Simulation summary

Crystal & Symmetry & Theory & Formation energy [eV/atom] \\
\hline
Mo$_2$Ni$_{21}$B$_7$ & Fm$\bar{3}$m, #225 & DFT-r2SCAN & -0.16 \\
Sr2SbO2(PO4) & P21 & DFT-r2SCAN & -2.72 \\